Simulation summary

According to GGA-PBEsol, Al₄InN₇Sc₂ [R3m] ((0001) biaxial strain, ε = +1%) has a directional harmonic mean hole mass ⟨1/mh*⟩⁻¹ of 0.721 m0, a strain energy of 2.510 meV atom⁻¹ and a mean in-plane stress (negative in compression) of 3.404 GPa.
According to GGA-PBEsol, As₃B₄GaPSb [P1] has a directional harmonic mean hole mass ⟨1/mh*⟩⁻¹ of 0.227 m0.
According to r²SCAN, Li2CdSnS4 [I-42m] has a directional harmonic mean hole mass ⟨1/mh*⟩⁻¹ of 0.658 m0.
At the rSCAN level, Hf₃PtS₈ [P3̄m1] shows a directional harmonic mean hole mass ⟨1/mh*⟩⁻¹ of 1.109 m0.
At the r²SCAN level, PbCdSSe [R-3m] shows a directional harmonic mean hole mass ⟨1/mh*⟩⁻¹ of 0.457 m0.
At the r2SCAN+D3(BJ) level, C6H8B2Te4 [P-1] (at 2 GPa) shows a directional harmonic mean hole mass ⟨1/mh*⟩⁻¹ of 1.049 m0.
At the WC level, Cl₄F₂K₂Se [I4/mmm] shows a directional harmonic mean hole mass ⟨1/mh*⟩⁻¹ of 1.860 m0.
At the r²SCAN level, LaYGeN2O2 [P3m1] shows a directional harmonic mean hole mass ⟨1/mh*⟩⁻¹ of 1.700 m0.
According to r²SCAN, LuZnF5 [C2/c] (remark: doubtful) has a directional harmonic mean hole mass ⟨1/mh*⟩⁻¹ of 1.548 m0.
At the GGA-PBEsol level, Al₃As₆Ga₂In [P3m1] (remark: doubtful: the gap is so narrow that the bands may be inverted) shows a directional harmonic mean hole mass ⟨1/mh*⟩⁻¹ of 0.146 m0.
According to MS2, h-boron nitride (remark: doubtful) has a directional harmonic mean hole mass ⟨1/mh*⟩⁻¹ of 1.000 m0.
According to r2SCAN+D3(BJ), C10H10Au2Cl2N2S2 [P-1] (remark: doubtful) has a directional harmonic mean hole mass ⟨1/mh*⟩⁻¹ of 5.410 m0.
According to SCAN+rVV10, ZrGe4SiN8 [I-4] (remark: doubtful) has a directional harmonic mean hole mass ⟨1/mh*⟩⁻¹ of 2.760 m0.
At the GGA-PBEsol level, Zn2SnGeN4 [Pmn21] (+1.5% biaxial strain in the (010) plane) shows a directional harmonic mean hole mass ⟨1/mh*⟩⁻¹ of 0.254 m0, a strain energy of 5.248 meV atom⁻¹ and a mean in-plane stress (negative in compression) of 4.622 GPa.
At the r²SCAN level, BaO₅SrY₂ [P1̄] (P1̄ chemical order, 100% hetero-pairs) shows a directional harmonic mean hole mass ⟨1/mh*⟩⁻¹ of 1.451 m0 and an energy relative to the Cm ordering of -3.075 meV atom⁻¹.
According to GGA-PBEsol, AuInS2 [P42/m] (remark: doubtful: it relaxed to a cell whose proportions differ from the given one's by over 8%) has a directional harmonic mean hole mass ⟨1/mh*⟩⁻¹ of 0.942 m0, a GH of 4.90 GPa, a Hill-averaged Young's modulus of 12.37 GPa, an elastic constant C11 of 9.82 GPa and an elastic constant C12 of 2.30 GPa.